First-principles data

At the r²SCAN level, an O atom (bonded to 4 Zn; 2.62 Å from the defect) at interstitial H (charge -1; as H on metal; nearest metals Zn at 1.7 Å, In at 1.9 Å, Zn at 2.5 Å, Zn at 3.2 Å and In at 3.3 Å) in In-Zn-O in the amorphous phase (In:Zn at. ratio 1:1) (remark: such values missed their lab check; a learned potential made the glass; usually not the lowest form at this charge) shows a NQCC C_Q for ¹⁷O of 1.90 MHz and an electric-field-gradient (EFG) asymmetry η of 0.27.
At the ωB97M-V//r2SCAN+rVV10 level, SiH(NMe2)3 adsorbed on a free monolayer of MoS2 (coverage 0.72 per nm², intact) (remark: not checked against measurements) shows an electronic adsorption energy ΔE_ads, exothermic negative of -0.74 eV.
At the r2SCAN on r2SCAN+rVV10 geometries level, a C atom (in C6H15NSi; bonded to 3 H and C; one of 4 alike) of reacted SiH3(NiPr2) (split into C6H15NSi (on Co) and 2 × H (on Co)) on bare Co(0001) (coverage 1.19 per nm²) (remark: other products may be lower; the hole is probably overscreened in this small cell; a charge-transfer final state, so the main line may lie higher) shows a Bader charge of C with the core hole (hole charge included) of -1.13 e and a Bader electrons gained by the adsorbate upon core-hole creation (overestimates the charge transfer) of 0.56.
At the transition-state theory on optB88-vdW//r2SCAN+rVV10 level, butyl(dimethylamino)dimethylsilane adsorbed on amorphous Si3N4 with 4.3 NH2 and 4.3 NH per nm² (2.33 nm² cell) (remark: not checked against measurements; one patch of a glass that a learned potential made; the slab has a lower form) shows an Arrhenius activation energy of molecular desorption at 250 °C of 0.93 eV, a common logarithm of k_des in s⁻¹ for the molecularly adsorbed species leaving intact at 150 °C of 8.1, a common logarithm of k_des in s⁻¹ for the molecularly adsorbed species leaving intact at 250 °C of 10.2, a common logarithm of k_des in s⁻¹ for the molecularly adsorbed species leaving intact at 350 °C of 11.7 and a common logarithm of k_des in s⁻¹ for the molecularly adsorbed species leaving intact at 450 °C of 12.7.
At the r2SCAN + Boltzmann transport with a constant mean free path level, Nb₃Se₄ (space group #176) (r2SCAN structure) (remark: not checked against measurements) shows an orbital contribution to the transverse MR ratio (3-axis avg., B·λ = 100 T·nm) of 1.5 %, an orbital contribution to the transverse MR ratio (3-axis avg., B·λ = 1000 T·nm) of 56 %, an orbital Δρ∥/ρ0 averaged over three axes at Bℓ = 100 T·nm of 0.82 % and an orbital Δρ∥/ρ0 averaged over three axes at Bℓ = 1000 T·nm of 28 %.
At the transition-state theory with Eckart tunneling on ωB97M-V//ωB97X-D3(BJ) level, the gas-phase oxidative addition of HCl to RuCl₂(CO)₂ to form RuHCl₃(CO)₂ (remark: this method missed its lab check on rates; may be far slower at low pressure) shows a log10 rate constant (cm3 molecule-1 s-1, 100 °C, high-P limit) of -23.1, a log10 rate constant (cm3 molecule-1 s-1, 200 °C, high-P limit) of -21.0, a log10 rate constant (cm3 molecule-1 s-1, 300 °C, high-P limit) of -19.5 and a log10 rate constant (cm3 molecule-1 s-1, 400 °C, high-P limit) of -18.5.
According to DD-r2SCAN + one-dimensional multiphonon theory with HSE06 coupling, a vacancy of Al in alpha-Al2O3 (space group R-3c) (net spin 2 μB at charge -1 and 1 μB at charge -2, in a metastable form at charge -1) (remark: from an extrapolated curve; near or past the s-wave limit, so it only shows fast capture; such values missed their lab check badly, and real capture can be far faster) has a hole capture cross-section σp at 300 K via direct multiphonon emission, defect charge q = -2 before capture of 1.8e-15 cm².
According to rev-vdW-DF2//r2SCAN+rVV10, the reaction O(g) → O(surface) on Al(100) surface carrying 0.8 adsorbed oxygen atoms per nm², with no termination before adsorption (1.27 nm² cell) (remark: r2SCAN+rVV10 missed its lab check; a rebuilt layer, which a real surface needn't reach) has a ΔEr averaged over coverage from 0 to this value of -7.28 eV.